Simulation summary

[GGA-PBEsol] tetragonal Mn-Fe-Ni compound MnFe4Ni15 (P4/mmm), Cu atom occupying a Fe lattice site (Cu_Fe) (site 2 of 2), 25% Cu doping: density of states within about 0.4 eV of the Fermi level = 0.910 states/eV per atom, spin polarisation near the Fermi level = -38.56 %, net spin moment of the cell = 20.46 μB, largest spin moment on one atom = 3.192 μB